{"compound": "Ba3Zr2PbO9", "space_group": "P-3m1", "system": "-2.25% biaxial strain in the (0001) plane", "method": "B1WC", "computed direct band gap [eV]": 4.853}
{"compound": "ZnHg3SSeTe2", "space_group": "Cm", "method": "PET-OMAD-S (machine-learned potential)", "vt (polycrystal) [km s⁻¹]": 1.415, "Debye temperature derived from elastic moduli [K]": 154.5}
{"compound": "Nb2Pd", "space_group": "I4/mcm", "system": "-2.4% biaxial strain parallel to (001)", "method": "HSE06", "lowest zone-center optical phonon frequency (negative if imaginary) [cm^-1]": 64.62}
{"compound": "PoTeSe4", "space_group": "P2/m", "system": "+1.8% shear, axes [100] and [010]", "method": "r2SCAN+D3(BJ)", "computed direct band gap [eV]": 0.373}
{"compound": "Ta2Ir", "space_group": "I4/mcm", "method": "r2SCAN", "ΔEf [eV per atom]": -0.5}
{"compound": "Pd3PtGeSi3", "space_group": "P4mm", "method": "vdW-DF3-opt2", "remark": "doubtful: it includes the strain energy of another functional's geometry", "ΔEf [eV per atom]": -0.3}
{"compound": "VAu", "space_group": "P4/mmm", "method": "optB86b-vdW", "average volume per atom [Å3/atom]": 15}
{"compound": "L12-ordered CrPt3", "system": "+0.75% biaxial strain parallel to (001)", "method": "HSE06", "magnetization M [μB per atom]": 0.7, "observed": "unstrained CrPt3 (Cu3Au type, Pm-3m): saturation moment per atom = 0.545 μB (0 K, ordered state)"}
{"compound": "Ca2SnGeTe4", "space_group": "P2/m", "method": "LDA", "remark": "without LO-TO splitting", "highest Γ-point phonon frequency [cm^-1]": 204}
{"compound": "rock-salt CaSe", "space_group": "Fm-3m", "method": "optB88-vdW", "average volume per atom [Å3/atom]": 26}
{"compound": "Sc3HfZr2Ni6", "space_group": "C2/m", "system": "+2% biaxial strain in the (001) plane", "method": "PET-MAD-S 1.6 (machine-learned potential)", "lowest zone-center optical phonon frequency (negative if imaginary) [cm^-1]": -39.39}
{"compound": "Ca2ScNbO6", "space_group": "R-3", "method": "SevenNet-l3i5 (machine-learned potential)", "lowest zone-center optical phonon frequency (negative if imaginary) [cm^-1]": -101.1}
{"compound": "CaMg2La", "space_group": "Fm-3m", "method": "PBEsol", "density of states N(E) averaged over approximately EF ± 0.2 eV [states/eV per atom]": 0.967, "average Fermi velocity [10⁵ m/s]": 3.375, "G_Hill [GPa]": 19.69, "Young's modulus E in the Hill approximation [GPa]": 49.05, "C11 [GPa]": 45.24, "C12 [GPa]": 25.58}
{"compound": "RbAsF4", "space_group": "C2", "method": "PBEsol", "average volume per atom [Å3/atom]": 19}
{"compound": "MgY3C", "space_group": "Pm-3m", "method": "vdW-DF-cx", "average volume per atom [Å3/atom]": 24}
{"compound": "ScPdCuGe2", "space_group": "I-4m2", "method": "SevenNet-l3i5 (machine-learned potential)", "ΔEf [eV per atom]": -0.5}